| compound | space group | functional | remark | mixing enthalpy with respect to P3m1 Ga3SbAs2 and P3m1 Al3SbAs2 [meV/atom] |
|---|---|---|---|---|
| trigonal Ga3Al3Sb2As4 | P3m1 | PBE+D3(BJ) | doubtful: it includes the strain energy of another functional's geometry | 3.355 |